Simulation summary

Q: What does HSEsol give for Mg3ZnSe4 [Pm-3m]?
A: The magnetic moment is 0.00 μB/atom.

Q: What does r2SCAN+rVV10 give for RbTl4Cl5 [C2/m]?
A: The density is 5.29 g/cm³, the energy above competing phases is 70 meV/atom and the cohesive energy is 3.04 eV/atom.

Task: estimate the PBE result for Na₂(OH)I [#11].
Answer: magnetic moment 0.00 μB/atom

Task: estimate the r2SCAN+U result for BiNiO₃ [#161].
Answer: magnetic moment 0.00 μB/atom

Q: What does PBE give for B1 ZrN?
A: The formation energy is -1.73 eV/atom.
When it is measured, the formation enthalpy is -87 kcal/mol (298 K).

Q: What does r²SCAN give for Mn₄Co₂Si₃ [#38]?
A: The magnetic moment is 1.57 μB/atom.

Q: What does PBE give for Ra2ScPaO6 [Fm-3m]?
A: The volume is 16.4 Å³/atom.

Task: estimate the PBE result for Ta2Ru5SnB2 [P4/mbm].
Answer: formation energy -0.44 eV/atom

Q: What does r²SCAN give for Ba₄CoTi₃O₁₁ [#123]?
A: The density is 6.07 g/cm³, the energy above competing phases is 33 meV/atom and the cohesive energy is 6.16 eV/atom.

Q: What does r2SCAN+rVV10 give for Bi₂CuO₄Br [#12] (non-spin-polarized)?
A: The volume is 16.4 Å³/atom.

Task: estimate the r²SCAN result for NaFe₃H₆ [#12] (remark: the magnetic order is undecided).
Answer: largest atomic moment 1.97 μB, magnetisation 0.79 T, size of the spin polarisation at Fermi level 7 % and lead of parallel spins over the best other order 0.0 meV per magnetic atom

Q: What does r²SCAN give for Fe2OCl4 [C2/m]?
A: The lead of parallel spins over the best other order is -300 meV per magnetic atom.